First-principles data

At the HSE level, a neutral Al vacancy (next to 4 As) in InAlPAs (Pmm2) (32-atom cell, from the pure elements) (remark: doubtful: it includes the strain energy of another functional's geometry) shows an E_f of 4.82 eV.